Calculated properties

Crystal; Symmetry; Case; Functional; Result
monoclinic tantalum trisulfide; -; at 300 K; r²SCAN+rVV10; "median heat-carrier speed in the least thermally conductive direction 1.5 km/s; median lifetime of heat-carrying phonons along the direction of lowest thermal conductivity 83 ps"
pre-perovskite PbTiO3; I4/m; at 300 K; r²SCAN; "median group velocity of heat-carrying phonons along the direction of highest thermal conductivity 1.5 km/s; median τ of heat-carrying phonons along the κ_max direction 2.3 ps"
Al3AsTe3; No. 8; at 600 K; r²SCAN+rVV10; "median heat-carrier speed in the least thermally conductive direction 1.2 km/s; median lifetime of heat-carrying phonons along the direction of lowest thermal conductivity 16 ps"
Bi2IrO6; Pc; at 300 K; r²SCAN; "median heat-carrier speed in the least thermally conductive direction 1.2 km/s; median lifetime of heat-carrying phonons along the direction of lowest thermal conductivity 6.0 ps"